Computed values

crystal, symmetry, theory, average DOS within approximately ±0.4 eV of the Fermi level [states/eV per atom]
TaNb2WS8, #187, MS0, 0.505
Ni2AgCuAl6, #156, HISS, 0.152